Within HSE06 ΔSCF on r²SCAN+rVV10 geometries, a Sb atom (in C6H18SbSi2Zn; bonded to Zn and 2 Si) of the adsorbed product of the step O-ZnCl* + Sb(SiMe3)3 → O-Zn(Sb(SiMe3)2)* + SiMe3Cl (earlier: ZnCl2 binds at O-H and loses Cl as HCl) on α-cristobalite SiO2(101) with 4.9 single silanols per nm² (coverage 0.61 per nm²) (remark: not checked against measurements; the product may have lower forms) is found to have a core-level Sb 3d5/2 binding-energy shift (relative to Sb bonded to 3 Si in gaseous Sb(SiMe3)3) of 0.22 eV.